formula  symmetry  theory  result
Ag2In2Se3S  C2  r2SCAN+rVV10  electron density of states mass 0.10 m_e; effective density of conduction states at 300 K 8.1e+17 per cm³; distance to the next conduction band 1.98 eV; hole mass 0.56 m_e; hole density of states mass 0.67 m_e; effective density of valence states at 300 K 1.4e+19 per cm³
Ca6Ir2Au  Immm  r2SCAN  mean Bader basin volume (Ca) 17.7 Å³; mean Bader basin volume (Ir) 43.7 Å³; mean Bader basin volume (Au) 50.0 Å³
Sr2Ti2O5  Cc  r2SCAN+U shifted to the HSE06 gap  theoretical onset above band gap 0.27 eV; onset of direct absorption at 10 per μm 2.26 eV; direct absorption at 589 nm 4.4 per μm; efficiency of an ideal solar cell 0.5 μm thick by direct absorption 24.7 %
YAg6Sn6  Immm  r2SCAN  formation energy -0.1 eV/atom
Tb2Co3Ge5  Ibam  r2SCAN  elastic constant (C44) 84.1 GPa; elastic constant (C55) 4.9 GPa; elastic constant (C66) 80.7 GPa
K2CaCeO4  P2/m  r2SCAN shifted to the HSE06 gap  onset of direct absorption at 1 per μm 4.28 eV; theoretical onset above band gap 0.15 eV; onset of direct absorption at 10 per μm 4.76 eV; direct absorption at 589 nm 0.00 per μm; efficiency of an ideal solar cell 0.5 μm thick by direct absorption 0.0 %
Ta3VMo2  P4/mmm  r2SCAN  nearest neighbours (Ta–Mo) 2.76 Å; nearest neighbours (Ta–V) 2.79 Å
KCuThS3  Cmcm  r2SCAN shifted to the HSE06 gap  refractive index at 589 nm (along a) 2.49; refractive index at 589 nm (along b) 2.23; refractive index at 589 nm (along c) 2.50